GGA-PBEsol run on Ta8Pt (space group I4/mmm) finished: volume per atom = 17.3 Å³ per atom
GGA-PBEsol run on Co4Ni2Pd3 (space group Immm), at the lattice parameters of Ir4Ni2Pd3 finished: DOS within ~0.2 eV of E_F = 1.001 states/eV per atom, spin polarisation near the Fermi level = -68.76 %, highest spin moment of any atom = 1.949 μ_B